Simulation summary

Calculations on tetrakis(dimethylamido)hafnium adsorbed on a full inhibitor layer of trimethoxy(propyl)silane (bound by Si(nPr)(OMe)3 + H* → SiC5H13O2* + CH4O; 1.6 per nm²) on OH-terminated amorphous Ta2O5 (4.7 OH nm⁻²) (1.27 nm² cell, gas at 10 Pa) with transition-state theory on HSE06-D3(BJ)//r2SCAN+rVV10 (remark: not checked against measurements; one patch of a glass that a learned potential made; the slab has a lower form; with estimated vibrations) yield a common logarithm of the fraction of sites occupied by the intact molecule at equilibrium at 250 °C, disregarding reactions of -6.5.

With rev-vdW-DF2, we obtain for subsurface interstitial O under the ferromagnetic Ni(111) surface (2.1 O atoms/nm², most stable site 2.15 to 4.3 Å deep) a h_O above the clean-surface top atomic plane of -2.93 Å, a nearest-neighbor O–Ni distance of 1.89 Å, a net Bader charge of O of -0.98 e and a change in the slab's magnetic moment of 0.0 μB.

Calculations on the surface reaction cyclo[CH(SiI2)CHCHCHCH](ads) → cyclo[CH(SiI)CHCHCHCH](ads) + I(ads) on tetragonal MoSi2(112) (Si termination) with harmonic transition-state theory on rev-vdW-DF2 (remark: this method missed its lab check on barriers; the surface itself rearranges) yield a decadic logarithm of the forward rate coefficient in s⁻¹ at 200 °C of 7.4, a decadic logarithm of the forward rate coefficient in s⁻¹ at 300 °C of 8.3, a decadic logarithm of the forward rate coefficient in s⁻¹ at 400 °C of 8.9 and a log10 of the reverse rate constant in s⁻¹ at 300 °C, per site at unit coverages of 6.0.

Calculations on the band of the O-H stretch of OH bonded to Hf (3 modes per cell) at the reacting site before the step O-H* + HfI4 → O-HfI3* + HI on hydroxylated m-HfO2(-111) surface (OH coverage: 2.3 nm⁻² terminal, 2.3 nm⁻² bridging) (1.3 nm² cell) with r2SCAN+rVV10 (remark: not checked against measurements) yield an IR intensity per cell with the field normal to the surface of 37 km/mol.

Calculations on the reaction HfCp(NMe2)3 → Hf(NMe2)3* + C5H5* (HfCp(NMe2)3 = (cyclopentadienyl)tris(dimethylamido)hafnium) on pristine Co(0001) (0.84 nm² cell) with optB88-vdW//r2SCAN+rVV10 (remark: not checked against measurements) yield a ΔE_rxn (separated reactants → adsorbed products, surface annealed) of -2.56 eV.

With r2SCAN, we obtain for P migration by the interstitial mechanism in zinc-blende AlAs (space group F-43m) (path: the lowest for long-range travel, charge -1) (remark: not checked against measurements) an E_mig of 1.02 eV, an activation volume for migration (positive when the barrier increases with pressure) of 0.3 Å3, a rate of change of the diffusion barrier with equibiaxial tensile strain in the (001) plane, lowest value over orientations of -45 meV/%, a rate of change of the diffusion barrier with equibiaxial tensile strain in the (001) plane, highest value over orientations of 85 meV/%, a min. dE_m/dε over orientations (uniaxial stress ∥ [110], tensile ε > 0) of -66 meV/% and a highest change in migration barrier per unit tensile strain over all orientations, uniaxial stress along [110] of 93 meV/%.

With RPBE//rev-vdW-DF2, we obtain for CNH* dissociation into NH* and C* on Ru(10-11) (remark: not checked against measurements) a reaction energy E_rxn, non-interacting separate adsorbates of -1.06 eV.

With HSE06, we obtain for a H interstitial defect paired with P substituting for Si (H_i–P_Si) in zinc-blende SiGe (an ordered alloy, charge +1, spin 1/2, about C3v symmetry, nucleus: Si with 4 Ge at 2.39 to 2.40 Å, 5.79 Å from the atom with the most spin, mean of 3 alike) (remark: this charge is never the stable one; the isotropic part lacks core polarization) an isotropic part of the ²⁹Si hyperfine tensor of -22.9 MHz and a b(²⁹Si) (A∥ = a + 2b) of -2.22 MHz.

Calculations on gaseous ZrCl3I with ωB97X-D3(BJ) yield a dipole moment of 0.45 D.

With PBEsol on r2SCAN geometries, we obtain for Hf_Ta in a-Ru50Ta50 (mean over sites) (remark: the same calculation in r2SCAN missed its lab check; a learned potential made the glass; only 2 sites gave a value; sites were chosen for an easy hop of the host's atom) a vacancy-mechanism activation energy referenced to Ta self-diffusion, ΔEm − Eb with Eb positive for attraction of -0.45 eV.

With PBEsol, we obtain for substitutional Al at the N site in an amorphous HfO2 stack between TiN(111) electrodes with 5.2 extra O/nm² (in the electrode's outer plane at interface 1, at a site bonded to 6 Ti, 8.6×10¹³ per cm²) (remark: one site in one model; the defect moves or rebonds away from this site; includes a wider rearrangement of the stack; the oxide holds a little charge at the Fermi level; only its sign was checked against measurements) a change in electron barrier height, ΔΦB,n (positive = higher EWF) of 0.30 eV.

Calculations on the gas-phase reaction Sc(iPrCp)3 → Sc(iPrCp)2 + iPrCp with PBE0-D3(BJ) yield a closest Sc···C distance to the leaving ligand in the undissociated reactant of 2.492 Å, an upper end of the range of Sc–C distances to the leaving ligand in the optimized reactant structure of 2.675 Å, a summed Wiberg-Mayer bond order to the departing ligand of 0.96, a total Bader charge of the departing ligand in the reactant complex of -0.61 e and a non-ZPE-corrected dissociation energy to fragments in their unrelaxed geometries of 402 kJ/mol.

With DD-PBE0 on HSE06 geometries, we obtain for Sn on Si's site in alpha-quartz SiO2 (space group P3221) (charge -1, spin 1/2, about C1 symmetry, nucleus: O with 2 Si at 1.61 to 1.62 Å, 3.33 Å from the atom with the most spin) (remark: a lower, rearranged state exists) an isotropic hyperfine interaction with the oxygen-17 nucleus of -20.2 MHz, an anisotropic part b of the ¹⁷O hyperfine interaction (A∥ = a_iso + 2b) of -1.92 MHz, a CQ(¹⁷O) of -5.60 MHz and a local spin population from Voronoi analysis of 0.039 electrons.

Calculations on Zn substituting for Si (Zn_Si) in β-Si3N4 (net spin 2 μB at charge 0 and 1 μB at charge -1) with DD-r2SCAN yield a (0/1−) thermodynamic transition level above the valence band edge of 1.22 eV and a (0/1−) thermodynamic transition level below the conduction band edge of 5.73 eV.

Calculations on the reaction [C6H5N]H* + AlEt3 → [C6H5N]AlEt2* + C2H6 (AlEt3 = triethylaluminium) at a full inhibitor layer of aniline (bound by aniline → C6H6N* + ½ H2; 2.6 per nm²) on pristine Mo(110) (1.54 nm² cell, gas at 10 Pa) with transition-state theory on rev-vdW-DF2//r2SCAN+rVV10 (remark: not checked against measurements; with estimated vibrations) yield a log10 of the net rate per site in s⁻¹ at 150 °C, ignoring competing reactions of -4.1, a log10 of the net rate per site in s⁻¹ at 250 °C, ignoring competing reactions of -3.9 and a log10 of the net rate per site in s⁻¹ at 350 °C, ignoring competing reactions of -3.7.

With LAK on r2SCAN geometries, we obtain for an O atom (neighbours Ga at 1.79 Å (which has 4 O), Ga at 1.89 Å (3 O), Ga at 2.00 Å (5 O); 2.77 Å from the defect) at an O vacancy holding one H (charge +1; as H on metal; the missing O was bonded to 2 In and 2 Ga; nearest metals In at 2.2 Å, Ga at 2.4 Å, Ga at 2.4 Å, In at 2.8 Å and Ga at 3.4 Å) in indium gallium oxide (amorphous, 1 In per 1 Ga) (remark: such values missed their lab check; a learned potential made the glass) a NQCC C_Q for ¹⁷O of 5.70 MHz and an EFG asymmetry parameter η of 0.63.

Calculations on an isolated pair of neutral Na and Bi atoms (lowest electronic state found, relative to the separate atoms) with scalar-relativistic LDA (remark: not checked against measurements) yield a two-body interaction energy at 0.6 Å separation of 778.6 eV, a two-body interaction energy at 0.7 Å separation of 466.0 eV and a two-body interaction energy at 0.8 Å separation of 293.0 eV.

With r2SCAN+rVV10, we obtain for BF3 adsorbed on the clean anatase TiO2(101) surface (coverage 0.86 per nm², intact) a q_ads (Bader, net) of 0.02 e and an adsorbate-induced shift of the vacuum level of 0.87 eV.

Calculations on a two-atom system of uncharged Fe and Re in free space (lowest electronic state found, relative to the separate atoms) with scalar-relativistic MP2 (remark: not checked against measurements; lacks spin-orbit coupling, which matters here; less sure, as one determinant describes the pair poorly) yield a two-body interaction energy at 1.8 Å separation of 0.706 eV.

With ωB97M-V//ωB97X-D3(BJ), we obtain for the Fe⁻ + H channel of DEA to gaseous FeH (remark: not checked against measurements) a 0 K thermochemical limit for the reaction of 1.95 eV.

Calculations on a Zr atom (bonded to 4 Cl, and to O of the surface) of intact adsorbed ZrCl4 on TiN(111), with a full layer of O in the places of the next N, and H on one O in three (coverage 1.08 per nm²) with r2SCAN ΔSCF on r2SCAN+rVV10 geometries (remark: not checked against measurements; an idealized termination; less sure for a transition metal in a compound) yield a shift in Zr 3d5/2 core ionisation energy (binding energy plus adsorbate-free surface work function) relative to zirconium attached to 4 Cl in ZrCl4 gas of -4.23 eV, a Zr 3d5/2 binding-energy shift excluding final-state relaxation, with the pre-adsorption surface work function added (reference: Zr bonded to 4 Cl in gas-phase ZrCl4) of -1.68 eV and a screening contribution to the Zr 3d5/2 binding energy shift with respect to Zr bound to 4 Cl in gaseous ZrCl4, with the work function of the adsorbate-free surface added of -2.55 eV.

With r2SCAN+rVV10, we obtain for pristine InP(110) after adsorption of 0.7 HCl/nm² (1.47 nm² cell) (remark: from a provisional projection) a mean ICOHP of the intact P–In back bonds before modification, for surface P bonded to 1 H of the added atoms of -4.80 eV and a post-modification mean ICOHP of surviving back bonds to In at surface P bonded to 1 added H of -4.25 eV.

With ωB97M-V//PBE0-D3(BJ), we obtain for the gas-phase reaction SeCl(NEt2) → SeCl + NEt2 (remark: not checked against measurements) a BDE_298 of 221.9 kJ/mol, a free energy change ΔG for the reaction at 298 K, 1 bar of 171 kJ/mol, a free energy change ΔG for the reaction at 500 K, 1 bar of 135 kJ/mol and a free energy change ΔG for the reaction at 700 K, 1 bar of 99 kJ/mol.

Calculations on H atom transfer from adsorbed CH2NH2 to the Si-terminated Mo3Si(110) surface, leaving CH2NH* with harmonic transition-state theory on optB88-vdW//rev-vdW-DF2 (remark: the same calculation in rev-vdW-DF2 missed its lab check on barriers) yield a decadic logarithm of the forward rate coefficient in s⁻¹ at 200 °C of 0.7, a decadic logarithm of the forward rate coefficient in s⁻¹ at 300 °C of 2.9, a decadic logarithm of the forward rate coefficient in s⁻¹ at 400 °C of 4.4 and a log10 of the reverse rate constant in s⁻¹ at 300 °C, per site at unit coverages of 6.0.